{"compound": "Sr₂H₃NO₆", "space_group": "P6̄2m", "system": "Si at the N position (Si_N), 16.7% Si substitution", "method": "LDA", "net spin moment of the cell [μB]": 0.999, "largest spin moment on one atom [μB]": 0.040}
{"compound": "Zn₅MgO₆", "space_group": "Pm", "method": "GW (G0W0 from r2SCAN)", "calculated widest gap near the Fermi level [eV]": 2.717, "calculated gap between filled and empty levels [eV]": 2.717}
{"compound": "InB₅P₃As₃", "space_group": "Cm", "method": "TPSS", "density of states within about 0.4 eV of the Fermi level [states/eV per atom]": 0.114}
{"compound": "ZnAu₄LaMg₂", "space_group": "R3̄m", "system": "(112̄0) slab, thickness t = 6.8 Å", "method": "r2SCAN", "surface energy [J/m2]": 0.95}
{"compound": "Zn₃HgMg₂Te₆", "space_group": "P3m1", "system": "neutral Zn-on-Mg antisite defect (Zn_Mg) (site 2 of 2), 36-atom simulation cell, with respect to the elemental phases", "method": "PBEsol", "formation energy [eV]": 0.82}
{"compound": "AuV₈", "space_group": "I4/mmm", "system": "(100) slab, thickness t = 13.3 Å", "method": "HISS", "calculated band gap [eV]": 0.00}
{"compound": "WZn₂MgO₆", "space_group": "R3", "system": "neutral vacancy on the O sublattice (V_O) (4-fold site), 40-atom simulation cell, with respect to the elemental phases", "method": "PBEsol", "formation energy [eV]": 4.60}
{"compound": "La2CuGa4Al3", "space_group": "C222", "system": "Sn substituting for Ga (site 2 of 3), 1 in 12", "method": "SG4", "density of states within about 0.4 eV of the Fermi level [states/eV per atom]": 0.349}
{"compound": "Sn₂Pb₃SeTe₄", "space_group": "I4/mmm", "method": "HSE06", "remark": "doubtful: it includes the strain energy of another functional's geometry", "formation energy [eV/atom]": -0.40}
{"compound": "fergusonite NbLaO₄", "space_group": "C2/c", "system": "Ca at the La position (Ca_La), 1/4 substitution", "method": "PBEsol", "remark": "doubtful: the moment doesn't fit the electron count, so bands are partly filled on this k-mesh", "net spin moment of the cell [μB]": 0.759, "largest spin moment on one atom [μB]": 0.069}
{"compound": "BiSbSe₂Te", "space_group": "P2₁/m", "system": "ultrathin sheet, 1L", "method": "HISS+SOC", "electron affinity [eV]": 5.13}
{"compound": "Ta₂TiGe₂", "space_group": "P4/mbm", "system": "(100) slab, thickness t = 6.7 Å", "method": "PET-MAD-S 1.6 (machine-learned potential)", "surface energy [J/m2]": 2.45}
{"compound": "MoTaS₄", "space_group": "R3m", "system": "neutral vacancy on the S sublattice (V_S) (site 4 of 4), 24 atoms/cell", "method": "r2SCAN+D3(BJ)", "mean outward shift of the defect site's first shell of neighbours [Å]": -0.017, "largest shift of a host atom [Å]": 0.077}
{"compound": "Sn₃Al₂Zn₃N₈", "space_group": "Pm", "system": "neutral interstitial Zn (Znᵢ), 32 atoms/cell", "method": "r2SCAN", "density of states within about 0.4 eV of the Fermi level [states/eV per atom]": 0.041}
{"compound": "HRhS2", "space_group": "Pmn21", "system": "sheet, 2 layers", "method": "HSE06+D3", "calculated band gap [eV]": 1.59}
{"compound": "HBiSe₂O₆", "system": "ultrathin sheet", "method": "HISS", "remark": "doubtful", "electron affinity [eV]": 1.58}
{"compound": "Ni₃Pt₃Co", "system": "slab cut parallel to the (010) plane, ~7 Å thick, indexed on the ordered crystal's axes, outermost Pt replaced by Pd", "method": "r2SCAN", "density of states within about 0.2 eV of the Fermi level [states/eV per atom]": 0.965, "spin polarisation near the Fermi level [%]": -65.14, "largest spin moment on one atom [μB]": 2.139}
{"compound": "MnTe₂S₆", "space_group": "C2/m", "system": "neutral interstitial F (Fᵢ), 27-atom simulation cell, with respect to the elemental phases", "method": "r2SCAN+rVV10", "remark": "doubtful: a reported test of magnetic order or of stability may not show what is said of it", "formation energy [eV]": -1.80}
{"compound": "AlIn₆P₇", "space_group": "R3m", "system": "Pb at the In position (Pb_In) (site 2 of 6), 1/18 substitution", "method": "r2SCAN", "lattice constant a [Å]": 4.144, "lattice constant c [Å]": 71.35, "mean distance from the doped site to its 4 nearest neighbours [Å]": 2.701, "change in volume per atom [%]": 1.162}
{"compound": "ZrScN", "space_group": "P3m1", "system": "P at the N position (P_N), 1/9 substitution", "method": "r2SCAN", "lattice constant a [Å]": 3.298, "lattice constant c [Å]": 5.372, "mean distance from the doped site to its 6 nearest neighbours [Å]": 2.469, "change in volume per atom [%]": 3.512}
{"compound": "Yb₃Si₅", "space_group": "P31m", "method": "revTPSS", "density of states within about 0.4 eV of the Fermi level [states/eV per atom]": 0.383}
{"compound": "AlIr₂TiY", "space_group": "I4̄m2", "system": "(100) slab, thickness t = 6.0 Å", "method": "r2SCAN", "mean distance to the nearest neighbour [Å]": 2.558, "distance between the film's outermost nuclei [Å]": 3.996, "shortest distance between two atoms [Å]": 2.391}
{"compound": "MnSe2O5", "space_group": "C2/c", "system": "(001) surface, 10.2 Å film", "method": "PBEsol", "calculated band gap [eV]": 1.13}
{"compound": "AuBe5-type Pt₅U", "method": "WC", "net magnetic moment [μB/atom]": 0.09}
{"compound": "Pt₇Co", "space_group": "Fm3̄m", "system": "Mn at the Co position (Mn_Co), 1/4 substitution", "method": "HSE06", "density of states within about 0.4 eV of the Fermi level [states/eV per atom]": 0.581, "spin polarisation near the Fermi level [%]": -26.78, "net spin moment of the cell [μB]": 23.17, "largest spin moment on one atom [μB]": 4.394}
{"compound": "ZrHf₄CN₄", "space_group": "I4mm", "system": "neutral interstitial C (Cᵢ), 50-atom simulation cell, with respect to the elemental phases", "method": "r2SCAN+SOC", "remark": "doubtful: it includes the strain energy of another functional's geometry", "formation energy [eV]": 4.06}
{"compound": "ZrSe₂Br₂", "space_group": "C2/m", "system": "Nb at the Zr position (Nb_Zr), 1/10 substitution", "method": "r2SCAN+D3(BJ)", "net spin moment of the cell [μB]": 1, "largest spin moment on one atom [μB]": 0.658}
{"compound": "SnCd₂Se₄", "space_group": "I4̄", "system": "Ge at the Sn position (Ge_Sn), 1/5 substitution", "method": "DD-r2SCANH", "calculated widest gap near the Fermi level [eV]": 2.138, "calculated gap between filled and empty levels [eV]": 2.138}
{"compound": "Sr2CaAg2", "space_group": "P4/mbm", "system": "neutral Ag interstitial, 30-atom cell", "method": "PBEsol", "density of states within about 0.4 eV of the Fermi level [states/eV per atom]": 0.651}
{"compound": "Sr₈N₄O", "space_group": "F4̄3m", "system": "(001) slab, thickness t = 5.4 Å", "method": "PBEsol", "surface energy [J/m2]": 0.41}
{"compound": "PbPdF₆", "space_group": "R3̄m", "system": "(112̄0) slab, thickness t = 7.3 Å", "method": "r2SCAN+rVV10", "ionization energy [eV]": 8.82}
{"compound": "In₃PtSc₄", "space_group": "P4/mmm", "method": "PBEsol", "bulk modulus [GPa]": 81}